Calculated properties

[r2SCAN+rVV10] a-SiO2 with an OH site density of 4.1 sites/nm², MoCl5 adsorbed on a full inhibitor layer of butyltrihydroxysilane (bound by Si(nBu)(OH)3 + H* → SiC4H11O2* + H2O; 2.8 per nm²), less one molecule per cell,, surface cell area 1.45 nm² (remark: not checked against measurements; one patch of a glass that a learned potential made; the slab has a lower form): E_ads of the molecule (negative = bound) = -1.40 eV
[optB88-vdW//r2SCAN+rVV10] bare TiN(100) slab, trichloro(cyclopentadienyl)hafnium adsorbed, surface cell area 1.16 nm² (remark: not checked against measurements): E_ads of the molecule (negative = bound) = -2.43 eV
[optB88-vdW//r2SCAN+rVV10] amorphous Si3N4 surface with 4.3 NH2 nm⁻² and 4.3 NH nm⁻², (ethylcyclopentadienyl)(pyrrolyl)ruthenium adsorbed, surface cell area 1.16 nm² (remark: not checked against measurements; one patch of a glass that a learned potential made; the slab has a lower form): E_ads of the molecule (negative = bound) = -1.13 eV
[optB88-vdW//r2SCAN+rVV10] clean Ru(0001), H2O adsorbed on a full inhibitor layer of methoxytrimethylsilane (bound by SiMe3(OMe) → SiC4H11O* + ½ H2; 2.5 per nm²), surface cell area 1.57 nm² (remark: r2SCAN+rVV10 missed its lab check on layers' densities and losses; includes a rearrangement of the surface; some of the layer's molecules broke further as it was packed): E_ads of the molecule (negative = bound) = -0.43 eV